DFT results

According to TASK, V_O near the a-HfO$_{2}$/a-SiO$_{2}$ interface (0.8 Å into the amorphous SiO2 from interface 1) (remark: one site in one model; shallow levels aren't counted; a nearby site is lower; a lower state of another sort isn't counted) has an equilibrium charge state for E$_{F}$ = E$_{VBM}$ of a-HfO$_{2}$ of 2 e and a q at E$_{F}$ = E$_{CBM}$ of amorphous HfO$_{2}$ of 0.00 e.